With DFT-PBEsol, we obtain for TaMoW2 (P2/m) a Poisson's ratio ν_H in the Hill approximation of 0.305, a longitudinal sound speed in the polycrystalline material of 5.211 km/s, a polycrystalline shear wave velocity of 2.758 km/s and an elastic Debye temperature θ_D of 364.3 K.
With r2SCAN+rVV10, we obtain for NbMoAl (Imma) a density of electronic states g(E) within roughly 0.2 eV on either side of the Fermi level of 0.670 states/eV per atom.